Simulation summary

compound	symmetry	case	theory	remark	result
bare AlN(10-10)	-	reaction H2 → H* + H* (dissociative adsorption), 0.93 nm² cell	RPBE//r²SCAN+rVV10	r2SCAN+rVV10 missed its lab check on barriers	surface reaction barrier from the adsorbed reactant, E_act 0.05 eV; transition state energy with respect to the isolated reactants -0.01 eV; E_a,rev 1.09 eV
germanium	-	complex formed by substitutional N and an O interstitial, at the measured lattice, charge -1, C1 symmetry, local vibrational mode: the highest of 4, an asymmetric Ge-O-Ge stretch	r²SCAN	-	change in harmonic vibrational frequency upon ¹⁸O labeling of the ¹⁶O atom of the defect -42.3 cm^-1; change in harmonic vibrational frequency on ¹⁵N labelling of the ¹⁴N atom of the defect -0.6 cm^-1
fluorinated monoclinic HfO2(-111), with 18.3 F per nm²	-	reaction Hf* + 4 F* + Htfac(g) → Hf vacancy + HfF3(tfac)(g) + HF(g) (tfac = trifluoroacetylacetonate) at a top Hf atom (originally bonded to 6 F; already out on the surface, 6.3 Å from its lattice site), in a rebuilt form of the surface, 1.31 nm² cell	RPBE//r²SCAN+rVV10	r2SCAN+rVV10 missed its lab check on which materials etch; the surface has many rebuilt forms, and lower ones may exist; the surface is metastable, as it has a lower form	overall energy of reaction per atom etched 1.07 eV
thermal ALD of CuAl2 on Al/Cu-terminated θ-CuAl2(101) from Cu(P(CH3)3)(acac), then Al(N(CH3)2)3, then H2	-	doses: 10 Pa for 2 s then 100 Pa for 10 s then 100 Pa for 10 s, with 5 s purges, acac: acetylacetonate	a mean-field microkinetic model on r²SCAN+rVV10//rev-vdW-DF2 (worse than guessing on published processes)	this model missed its lab check; growth from the precursor alone may be false; the precursor already loosens a ligand as it lands; the model has no sink for the precursor's carbon, so any that stays limits growth; saturation is unsure, as dense layers rebuild the surface; no growth of CuAl2, with solid Al2O3 favoured; that may be false, as this functional puts deposition too far uphill; the co-reactant alone keeps depositing its own metal	net growth per cycle (GPC) of Al at 400 °C 0.00 atoms/nm²; net growth per cycle (GPC) of Cu at 400 °C 0.00 atoms/nm²
RuSi	Pm-3m	Au on Si's site	RPBE on r²SCAN geometries	not checked against measurements; may not be converged with the cell's size	solution energy of Au relative to bulk Au and bulk Si 2.63 eV
Mo–O bond cleavage in MoO2(OH)-OMoO2OH (a cluster model of MoO3) by F⁻ in aqueous solution	-	1 additional explicit water molecule(s), 1 M etchant, pathway starting with coordination of the new group to the metal	PBE0-D3(BJ)/SMD//B3LYP-D4	this method missed its lab check; the metal has fewer neighbors than in many solids, so may react far more easily than its film; the metal may hold too few waters; with so few waters the barrier may be far off; ωB97M-V's barriers on metals are below measured ones; forms with a further bridge, which can be much lower, were left out	Gibbs free energy barrier at 25 °C (largest rise from the reactants or any preceding minimum) 23.8 kJ mol⁻¹; log10(k_Eyring/s⁻¹) per bond at 25 °C with 1 mol/L etchant 8.6
zinc blende GaN with Fe on 8.33% of the cation sites	-	stress-free, one quasi-random Ga44Fe4N48 cell	GGA-PBEsol	not checked against measurements; an electronic state is unsure	E − E_wz 12.5 meV per formula unit
fluorinated monoclinic HfO2(001), with 7.6 bridging F per nm², then modified (added HF: 0.9 per nm²)	-	recoil ejection of HfF from the surface, simulated at 0 K in a 1.06 nm² cell, one trajectory: HfF (4 Hf-O and 2 Hf-F bonds to the surface, Hf 1.74 Å below the highest atom) kicked as a whole along the outward normal with 14.12 eV, the departing fragment being the kicked atoms plus any ligands held on them, less any that have broken away	r²SCAN molecular dynamics	may be off, as the trajectory didn't conserve energy well	sum of the atomic-sphere magnetic moments of the departing fragment at 14.8 fs 0.00 μB; sum of the atomic-sphere magnetic moments of the departing fragment at 29.8 fs 0.00 μB; sum of the atomic-sphere magnetic moments of the departing fragment at 46.3 fs 0.00 μB; sum of the atomic-sphere magnetic moments of the departing fragment at 64.3 fs 0.00 μB; sum of the atomic-sphere magnetic moments of the departing fragment at 88.3 fs 0.00 μB; sum of the atomic-sphere magnetic moments of the departing fragment at 119.8 fs 0.00 μB
CHOH(ads) on HfSi(210) (Si-term., b < c < a)	-	-	RPBE//rev-vdW-DF2	the same calculation in rev-vdW-DF2 missed its lab check	energy of formation from CH4(g), H2O(g) and H2(g) 1.95 eV
aq. reaction forming SnF(OH)2(OOH) plus Sn(OH)4 from H2O2 plus Sn(OH)3(OSnF(OH)2)	-	undissociated solutes at 1 mol L⁻¹ in pure water, no explicit solvent molecules	PBE0-D3(BJ)/SMD//B3LYP-D4	checked against only a few measurements	ΔG of reaction (25 °C) 18.0 kJ mol⁻¹
GaF3(01-12), fivefold site	-	ligand transfer F* + GeCl4 → Cl* + GeFCl3, which hands Cl to a top Ga atom (originally bonded to 5 F), surface area of 2.01 nm² per cell	ωB97M-V//r²SCAN+rVV10	not checked against measurements; the ligand ends on another atom	E(separated products) − E(most strongly bound state found) 1.24 eV
tetragonal polymorph of ZrO2 (P42/nmc) with 6.25% of its cation sites taken by Mg and 12.5% by Nb	-	fully relaxed, single Zr26Nb4Mg2O64 SQS	r²SCAN	the same calculation in r2SCAN+rVV10 missed its lab check	direction-averaged clamped-strain static permittivity 63.9; lowest eigenvalue of the clamped static dielectric tensor 18.7; intermediate principal clamped static permittivity ε^S 78.3; maximum principal static dielectric constant, strain-clamped 94.8
unmodified silver (111)	-	ordered monolayer of the phosphonic acid C12H11O3P (R-PO(OH)2 → RPO3H* + ½ H2, R = biphenyl-4-yl), surface density 3.97 molecules per nm², 2 in each cell	BEEF-vdW on rev-vdW-DF2 geometries	not checked against measurements	grafting energy per molecule from the vapour onto the ungrafted surface (favourable when negative) -1.13 eV; Φ_bare 4.67 eV
amorphous indium gallium zinc oxide with an atomic ratio of In:Ga:Zn = 2:3:1	-	O atom (bonded to 2 In and 2 Ga; 2.45 Å from the defect) at an O vacancy holding two H (charge +2; as one H on metal and a hydroxyl; the missing O was bonded to 2 In and 2 Ga; nearest metals Ga at 1.9 Å, Ga at 2.4 Å, In at 2.5 Å, In at 3.0 Å and In at 3.4 Å)	r²SCAN	such values missed their lab check; a learned potential made the glass	nuclear quadrupole coupling constant C_Q of ¹⁷O 3.56 MHz; electric-field-gradient (EFG) asymmetry η 0.76
O on N's site with added H near the interface of pseudomorphic Al0.25Ga0.75N on GaN(0001)	-	Ga-face GaN(0001)/Al0.25Ga0.75N, interface no. 1, 4.2 Å on the GaN side	HSE	one site in one model	net spin magnetic moment in charge state +1 1 μB; peak single-atom spin from Hirshfeld population analysis, on Ga, in the +1 charge state 0.28 μB
Si3≡Si• dangling bond near the HfSiO4/Si(001) interface	-	0.5 Å into the Si from interface 2, the lower (001) face of Si against HfSiO4, total charge 0, reaction: Si-Cl + H2O → Si-OH + HCl	RPBE + transition-state theory with a kT/h prefactor	one path at one site in one model; more than one step, with one saddle converged; not checked against measurements	log10(k_f/s⁻¹) with zero-point energy correction at 125 °C -1.7; log10(k_f/s⁻¹) with zero-point energy correction at 400 °C 4.5
cubic dysprosium sesquioxide	No. 206	Pd replacing Dy, 8a site, 6-fold coordinated by O, average neighbour distance 2.28 Å, at the chemical potentials giving the lowest formation energy, μ_Pd = -0.15 eV and μ_Dy = -7.83 eV referenced to the elements	r²SCAN with HSE06 band edges	the defect may not keep this charge in a larger cell; the guest's 4f shell is frozen; not checked against measurements	defect formation energy of the +2 charge state for E_F at the valence band edge -0.53 eV
aluminium arsenide	-	Ti replacing Al, charge-state-specific ground-state geometry	r²SCAN	not checked against measurements	isotropic elastic dipole in charge state -1 with the Fermi level at the VBM (positive for lattice expansion) 3.9 eV
amorphous GaZnO_x (Ga/Zn = 5/1)	-	O atom (bonded to 3 Ga; 3.02 Å from the defect) at an O vacancy holding two H (charge +2; as one H on metal and a hydroxyl; the missing O was bonded to 3 Ga; nearest metals Ga at 1.8 Å, Ga at 1.8 Å, Ga at 2.5 Å, Ga at 3.3 Å and Ga at 3.4 Å)	HSE06 on r²SCAN geometries	such values missed their lab check; a learned potential made the glass	nuclear quadrupole coupling constant C_Q of ¹⁷O 3.08 MHz
triclinic Ge4S3Se	No. 2	Pt replacing Ge, ordered alloy, Wyckoff position 2i, coordination 2 S + 1 Se, d_avg = 2.48 Å, Δμ = 0 relative to the pure elements	HSE	a hybrid suits this metal reservoir poorly; not checked against measurements	midgap formation energy 0.41 eV; most stable charge state with the Fermi level at midgap 0.00 e; defect formation energy of the +1 charge state for E_F at the valence band edge 0.36 eV; defect formation energy of the 0 charge state for E_F at the valence band edge 0.41 eV; defect formation energy of the -2 charge state for E_F at the valence band edge 2.11 eV
the gas-phase ligand exchange Co(CH2CHCH2)(CO)3 + SiH2I2 → CoI(CO)3 + SiH2ICH2CHCH2	-	-	r²SCAN-D4//ωB97X-D3(BJ)	not checked against measurements	molar reaction enthalpy Δ_rH at T = 298 K 37.7 kJ mol⁻¹
third transition state for Ta–O bond cleavage in TaO(OH)2-OTaO(OH)2 (Ta2O5 cluster model) by HF in water	-	3 further explicit waters, etchant at 1 mol/L, a path on which the metal first binds the new group; at this point: Ta-O breaks and H transfer	B3LYP-D4/C-PCM	-	r(Ta–O_leaving) 2.945 Å; magnitude of the imaginary vibrational frequency 92 cm^-1
hexagonal germanium(IV) oxide	-	O-site vacancy, spin-polarized, total moment 1 μB at charge state +1 and 0 μB at charge state 0, not the lowest-energy structure but a metastable one at charge state 0	HISS	one charge is never the lowest (negative U)	ΔQ in the one-dimensional configuration coordinate diagram (+1/0) 4.18 amu^½ Å; maximum atomic displacement between charge states +1 and 0 0.40 Å
zinc-blende GaP	F-43m	N on P's site next to a vacancy of P, charge -1, atom: Ga with 1 N at 2.08 Å, 2 P at 2.44 to 2.60 Å and 1 Ga at 2.84 Å, 2.1 Å from the defect	HSE06 ΔSCF on r²SCAN geometries	such values missed their lab check, which had only other elements; one k-point can split like atoms by about 0.3 eV	Ga 2p BE shift vs. pristine crystal -0.42 eV
oxidative addition of H2S to Rh(acac)(CO) to form RhH(acac)(SH)(CO) in the gas phase	-	acac: acetylacetonate	ωB97X-D3(BJ)	-	Hirshfeld partial charge on the Rh atom of the first reactant 0.26 e; second reactant's reacting S–H bond length 1.34 Å; S–H Mayer bond order in the second reactant (reacting bond) 0.99; Hirshfeld partial charge on the S atom of the second reactant -0.13 e
gaseous SiHClBrI	-	name: bromochloroiodosilane	G0W0@ωB97X-D3(BJ)//ωB97X-D3(BJ)	-	binding energy of the occupied level numbered 1 from the HOMO, degenerate sets counted once 10.3 eV; binding energy of the occupied level numbered 2 from the HOMO, degenerate sets counted once 11.3 eV; binding energy of the occupied level numbered 3 from the HOMO, degenerate sets counted once 12.2 eV; binding energy of the occupied level numbered 4 from the HOMO, degenerate sets counted once 13.6 eV; binding energy of the occupied level numbered 5 from the HOMO, degenerate sets counted once 14.1 eV; binding energy of the occupied level numbered 6 from the HOMO, degenerate sets counted once 14.5 eV
ZrSiO4	I41/amd	vacancy of O, net spin 0 μB at charge +2 and 1 μB at charge +1	r²SCAN	one charge is never the lowest (negative U)	ΔQ in the one-dimensional configuration coordinate diagram (+2/+1) 6.47 amu^½ Å; maximum atomic displacement between charge states +2 and +1 0.85 Å
SiO2/Si0.75Ge0.25(001) stack with the Si0.75Ge0.25 coherently strained to silicon	-	Si atom (bonded to 2 Si at 2.35 Å and 1 Ge at 2.55 Å; 2.0 Å from the defect's centre; 7.9 Å into the Si0.75Ge0.25 from the interface) at a Si vacancy (charge 0; 8.9 Å into the Si0.75Ge0.25 from the interface) in a stack	HSE	one small model of the interface; the alloy is an ordered stand-in	ground-state IAO charge of Si -0.01 e
trigonal Al3Pt2	No. 164	complex formed by a N interstitial and an Al-site vacancy, V_Al on the 1a site	r²SCAN	not checked against measurements; a lower pair with a displaced host atom isn't counted; only metastable, as the same atoms are lower as a pair	formation energy relative to the most stable N site in the extreme Pt-rich limit, where a native defect has zero formation energy 0.81 eV; formation energy relative to the most stable N site in the extreme Al-rich limit, where a native defect has zero formation energy 4.54 eV; formation energy relative to the most stable N site, at the midpoint of the chemical potential range 2.38 eV
amorphous GeSe	-	reaction Ge-Ge + H2 → Ge-H + H-Ge of one molecule with one Ge-Ge bond, at one 2.55 Å bond picked as typical, with the attacked Ge bonded to 2 Se and 2 Ge, and the leaving Ge to 3 Se and 1 Ge at angles of 105°, 115° and 132° to the bond, in the product	r²SCAN+rVV10	a learned potential made the glass	Bader charge on the attacked Ge atom 0.81 e; AIM charge on the departing germanium atom 1.08 e; q_Bader(attacking H of the molecule) -0.27 e; atoms-in-molecules (AIM) net charge of the transferred hydrogen -0.27 e
V_O near the a-La2O3/a-HfO2 interface	-	3.2 Å deep in the a-HfO2 layer measured from interface 2, bonded to 3 Hf	HISS	one site in one model; not converged with the cell's size; a lower structure may be missing; the same calculation in HSE06 missed its lab check	defect level (+2/0) above E_V of a-La2O3 3.99 eV
amorphous InZnO_x (In/Zn = 2/1)	-	O atom (bonded to 3 In; 3.39 Å from the defect) at an O vacancy holding two H (charge 0; as two H on metals; the missing O was bonded to 4 In; nearest metals In at 1.9 Å, In at 2.1 Å, In at 2.4 Å, In at 2.6 Å and In at 3.4 Å)	LAK on r²SCAN geometries	such values missed their lab check; a learned potential made the glass	nuclear quadrupole coupling constant C_Q of ¹⁷O 5.18 MHz